DFT results

When Cl-substituted beta-Ga₂O₃ (C2/m, O-site fraction 1.11%, dopant concentration 6.3×10²⁰ cm⁻³) (periodic array of neutral dopants, site beside 3 Ga (1 of them tetrahedral), at the undoped r2SCAN lattice, no spin-orbit coupling) is calculated with TASK on r2SCAN geometries (remark: not checked against measurements), the Fermi level position with respect to the conduction band edge (EF − Ec) is 0.773 eV.

We ran TASK on r2SCAN geometries on SnO₂ (tetragonal, P42/mnm) with 3.12% Cl occupancy of the O site (1.7×10²¹ cm⁻³) (periodic array of neutral dopants, at the undoped r2SCAN lattice, site symmetry mm2, no spin-orbit coupling) (remark: not checked against measurements; another form is close in energy, and other methods may prefer it) and found that its Fermi level position above the CBM (pristine host, same electron density, compensating jellium) is 1.505 eV.

When Si (Fd-3m) with Te on 3.12% of the Si sites (1.5×10²¹ cm⁻³) (periodic array of neutral dopants, at the undoped r2SCAN lattice, no spin-orbit coupling) is calculated with HSE06 on r2SCAN geometries (remark: not checked against measurements), the Fermi level position with respect to the conduction band edge (EF − Ec) is 0.560 eV.

We ran HSE06 on r2SCAN geometries on F-43m InAs with [Se_As] = 1.1×10²¹ cm⁻³ (6.25% of As sites) (periodic array of neutral dopants, at the undoped r2SCAN+rVV10 lattice, no spin-orbit coupling) (remark: not checked against measurements) and found that its Fermi level position above the conduction band edge of the undoped host in the rigid-band approximation (RBA) at the same electron count is 1.501 eV and its Fermi-level density of states N(EF) for the same number of electrons in rigid host bands is 5e+21 per eV per cm³.

We ran TASK on r2SCAN geometries on SnO₂ (tetragonal, P42/mnm) with 1.56% F occupancy of the O site (8.6×10²⁰ cm⁻³) (periodic array of neutral dopants, at the undoped r2SCAN lattice, no spin-orbit coupling) (remark: not checked against measurements) and found that its Fermi level position above the conduction band edge of the undoped host in the rigid-band approximation (RBA) at the same electron count is 1.036 eV and its Fermi-level density of states N(EF) for the same number of electrons in rigid host bands is 1.5e+21 per eV per cm³.

When ZnO (P63mc) at a doping level of 2.6×10²¹ cm⁻³ (6.25% substitution of Zn by Lu) (periodic array of neutral dopants, at the undoped r2SCAN lattice, no spin-orbit coupling) is calculated with HSE06 on r2SCAN geometries (remark: not checked against measurements), the Fermi level position with respect to the conduction band edge (EF − Ec) is 1.815 eV.

When ZnO (P63mc) with In on 2.78% of the Zn sites (1.2×10²¹ cm⁻³) (periodic array of neutral dopants, at the undoped r2SCAN lattice, no spin-orbit coupling) is calculated with HSE06 on r2SCAN geometries (remark: not checked against measurements), the Fermi level position with respect to the conduction band edge (EF − Ec) is 1.174 eV.

We ran r²SCAN on F-43m SiGe containing 2.2×10²⁰ cm⁻³ of Sb_Si defects (0.926% of Si sites) (ordered alloy, periodic array of neutral dopants, at the undoped r2SCAN lattice, no spin-orbit coupling) (remark: not checked against measurements) and found that its Fermi level position with respect to the conduction band edge (EF − Ec) is 0.105 eV.

We ran r²SCAN on Te-doped Ge (Fd-3m, 6.8×10²⁰ cm⁻³, 1.56 at.% substitutional Te) (periodic array of neutral dopants, at the undoped r2SCAN lattice, no spin-orbit coupling, conduction band edge taken at L) (remark: not checked against measurements) and found that its Fermi level position above the conduction band edge of the undoped host in the rigid-band approximation (RBA) at the same electron count is 0.530 eV and its Fermi-level density of states N(EF) for the same number of electrons in rigid host bands is 7.2e+21 per eV per cm³.

When 4H-SiC:As (P63mc, [As] = 1.3×10²¹ cm⁻³, 2.78% of Si sites) (periodic array of neutral dopants, site beside 4 C (quasi-cubic), at the undoped r2SCAN lattice, site symmetry 3m, no spin-orbit coupling) is calculated with LAK on r2SCAN geometries (remark: not checked against measurements; another form is close in energy, and other methods may prefer it), the Fermi level position with respect to the conduction band edge (EF − Ec) is 0.344 eV.

When O-doped GaN (P63mc, 2.08% of N sites substituted, 9.2×10²⁰ cm⁻³) (periodic array of neutral dopants, at the undoped r2SCAN lattice, no spin-orbit coupling) is calculated with r²SCAN (remark: not checked against measurements), the Fermi level position above the conduction band edge of the undoped host in the rigid-band approximation (RBA) at the same electron count is 1.173 eV and the Fermi-level density of states N(EF) for the same number of electrons in rigid host bands is 1.7e+21 per eV per cm³.

We ran LAK on r2SCAN geometries on β-Ga₂O₃ (space group C2/m) doped with 1.6×10²¹ cm⁻³ Zr (4.17% substitution on the Ga sublattice) (periodic array of neutral dopants, site beside 6 O, at the undoped r2SCAN lattice, site symmetry m, no spin-orbit coupling) (remark: not checked against measurements) and found that its Fermi level position above the conduction band edge of the undoped host in the rigid-band approximation (RBA) at the same electron count is 1.339 eV and its Fermi-level density of states N(EF) for the same number of electrons in rigid host bands is 2.3e+21 per eV per cm³.